Calculated properties

| compound | symmetry | system | method | theoretical band gap [eV] |
|---|---|---|---|---|
| Cs4HFBr2 | Cmmm, no. 65 | (010) in-plane biaxial strain of -3.6% | PBE | 3.3 |
| Ga3AlSb4 | Cm | +1.2% biaxial strain in the (001) plane | r2SCAN | 0.5 |